RPBE//rev-vdW-DF2 gives the elementary step SiH3N(C(CH3)(NCH3))(CH3)* → SiH3* + Me-amd* on the (10-15) surface of ruthenium (Me-amd: N,N'-dimethylacetamidinate) (remark: it probably has a faster way to split; further bonds break past the saddle) a reaction barrier measured from the adsorbed reactant of 0.84 eV and an apparent activation energy relative to the gas-phase reactant of -1.65 eV.
RPBE//rev-vdW-DF2 gives cyclo[CCH(O)CHCHCH](ads) → CCHCHCHCHO(ads) on Rh(211) a reaction barrier measured from the adsorbed reactant of 0.65 eV.
rev-vdW-DF2 gives the reaction Mo((CH3)3CN)2(N(CH3)2)* → Mo((CH3)3CN)2* + N(CH3)2* on Si-terminated hexagonal MoSi2(10-11) (remark: this method missed its lab check) a reaction barrier measured from the adsorbed reactant of 0.32 eV.
r2SCAN+rVV10//rev-vdW-DF2 predicts that cleavage of hydrogen from surface-bound COOH, with CO2 and H both staying adsorbed, on Mo5Si3(110) terminated by silicon (remark: the same calculation in rev-vdW-DF2 missed its lab check) has a reaction barrier measured from the adsorbed reactant of 1.00 eV.
r2SCAN+rVV10//rev-vdW-DF2 gives the reaction SiOC(CH3)(CHC(CH3)(O))* → acac* + Si* on Si-terminated MnP-type RhSi(011) (axes b < a < c) (acac: acetylacetonate) (remark: the same calculation in rev-vdW-DF2 missed its lab check) a reaction barrier measured from the adsorbed reactant of 1.09 eV.
rev-vdW-DF2 predicts that the H-elimination step cyclo[CH2CH2CH2CHCH]* → cyclo[CH2CH2CHCHCH]* + H* on an Mo(110) slab (remark: this method missed its lab check) has a reaction barrier measured from the adsorbed reactant of 0.34 eV and an apparent activation energy relative to the gas-phase reactant of -1.49 eV.
optB88-vdW//rev-vdW-DF2 gives the reaction CCH2CH2C* → CCH2CHC* + H* on Ir(111) (remark: the same calculation in rev-vdW-DF2 missed its lab check) a reaction barrier measured from the adsorbed reactant of 1.08 eV.
optB88-vdW//rev-vdW-DF2 predicts that CH3C(CH3)CH3* → CH3CCH3* + CH3* on N/Ti-terminated TiN(100) (remark: the same calculation in rev-vdW-DF2 missed its lab check) has a reaction barrier measured from the adsorbed reactant of 2.04 eV.